[PBEsol] Sc-Zn-Ga compound Sc3Zn7Ga2 (C2/m), (100) slab, 8.5 Å thick layer: electronic DOS in a window of about ±0.2 eV centered on the Fermi energy = 0.665 states/eV per atom
[PBEsol] Mn3FePt2Ni6 (Pmm2), Ag substituting for Mn (next to 1 Fe, 8 Ni and 3 Pt), 1 in 6: cell parameter a = 3.549 Å, cell parameter along the b axis = 5.181 Å, unit-cell edge length c = 7.826 Å, avg. dopant–NN distance (12 neighbors) = 2.625 Å, lattice volume change on a per-atom basis = 1.454 %
[PBEsol] Mo-Ir-Co compound Mo2IrCo (P4/mmm): elastic stiffness c13 = 218.6 GPa, elastic stiffness c33 = 487.6 GPa, elastic stiffness c44 = 201.9 GPa, Poisson's ratio (Voigt–Reuss–Hill average) = 0.276, polycrystalline P-wave velocity = 6.224 km s⁻¹, transverse wave speed c_T in a polycrystalline solid = 3.464 km s⁻¹
[PBEsol] Ti-Al compound Ti3Al (Pmmn), (100) slab, 9.2 Å thick layer: calculated band gap = 0.00 eV [expt.: bulk Ti3Al (P63/mmc): band gap = 0 eV (metallic, no gap)]
[MEAM (force field)] Pd-Ni compound Pd3Ni7 (C2/m): mean atomic volume = 12.3 A^3/atom
[HSEsol] MgBrAt (C2/m), two-dimensional crystal, 2 layers thick: EA = 2.70 eV
[r2SCAN] Y-Cu-Al compound Y3Cu2Al (P4/mmm), (110) slab, 9.7 Å thick layer: electronic DOS in a window of about ±0.2 eV centered on the Fermi energy = 0.779 states/eV per atom
[EAM (force field)] Ag9Cu (C2/m), (110) surface, 11.2 Å film: surface energy per unit area = 1.04 J m⁻²
[LDA] B6P5Sb (Cm): calculated widest DOS gap near the Fermi level E_F = 0.515 eV, calculated E_gap (HOMO-LUMO) = 0.515 eV
[SevenNet-0 (machine-learned potential)] LaTiGe3 (P63/mmc), Gd substituting for La, 1 in 6: ΔE_sub = 0.47 eV
[HSE06] MgCd2Te2Se (P1): ρ_calc = 4.980 g/cm3, avg. NN distance r_NN = 2.681 Å, cell parameter a = 7.804 Å, cell parameter along the b axis = 7.809 Å, unit-cell edge length c = 7.813 Å, mean Te–neighbor distance (4 nearest neighbors) = 2.816 Å
[LDA] SiO2 (R32), (10-10) slab, 4.6 Å thick layer: valence band maximum below the vacuum level = 7.41 eV [expt.: SiO2 (amorphous): ionisation energy = 9.4 eV]
[LDA] Hf-Mn-Ir compound Hf3Mn2Ir (P4/mmm), (110) slab, 8.9 Å thick layer: electronic DOS in a window of about ±0.2 eV centered on the Fermi energy = 0.968 states/eV per atom, electron spin polarization in an energy window around E_F = -57.59 %, largest local spin magnetic moment μ_spin = 2.146 Bohr magnetons
[WC] Al4CO4 (Cmc21), (010) slab, 8.6 Å thick layer: calculated band gap = 0.58 eV
[r2SCAN+rVV10] Sc2NbB6 (P6/mmm), C substituting for B, 5.56% C: electronic DOS in a window of about ±0.4 eV centered on the Fermi energy = 0.141 states/eV per atom
[r2SCAN+D3(BJ)] wurtzite-stannite MgCu2SiS4, iridium atom occupying a magnesium lattice site (IrMg), site fraction 1/4: ΔE_sub = 4.75 eV